DFT results

wurtzite ZnO with Li on 4.17% of the cation sites and Y on 4.17% of the cation sites, stress-free, one quasi-random Zn44Li2Y2O48 cell, lowest unconstrained path found for polarization reversal in 48 formula units; r²SCAN+rVV10; volume per cation site (at the transition state) 24.05 Å³; c/a ratio (at the transition state) 1.568; theoretical band gap (at the transition state) 1.4 eV
wurtzite ZnO with 16.7% Na and 16.7% Ga on the cation sublattice, stress-free, one quasi-random Zn32Na8Ga8O48 cell, uniform polarization reversal through the layered hexagonal structure; r²SCAN+rVV10; volume per cation site (at the transition state) 23.04 Å³; c/a ratio (at the transition state) 1.302; theoretical band gap (at the transition state) 1.1 eV
Ca-Sn co-doped h-BN-like AlN (25% Ca, 25% Sn of cation sites), constrained to be planar, stress-free, one quasi-random Al24Ca12Sn12N48 cell; r²SCAN+rVV10; volume per cation site 24.92 Å³; c/a ratio 1.269
Pca2₁ Hf0.75Zr0.25O2 with 12.5% Ga on cation sites, compensated by vacancies on 3.12% of O sites, stress-free, one quasi-random Hf21Zr7Ga4O62 cell, uniform polarization reversal with the polar and spacer layers swapping roles; r²SCAN+rVV10; volume per cation site (at the transition state) 33.15 Å³; theoretical band gap (at the transition state) 3.6 eV
Pca2₁ HfO2 with 12.5% La on cation sites, compensated by vacancies on 3.12% of O sites, clamped to the polar phase's (111) plane at 0% biaxial strain, in its own lowest orientation, one quasi-random Hf28La4O62 cell; r²SCAN+rVV10; volume per cation site 34.52 Å³; mean in-plane stress (positive if tensile) 0.2 GPa
orthorhombic Pca2_1 ZrO2 with La and Sc on 3.12% and 3.12% of the cation sites and compensating V_O on 1.56% of the O sites, stress-free, one quasi-random Zr30LaScO63 cell; r²SCAN+rVV10; volume per cation site 34.13 Å³; mean polar displacement of the anions from their fluorite sites 0.279 Å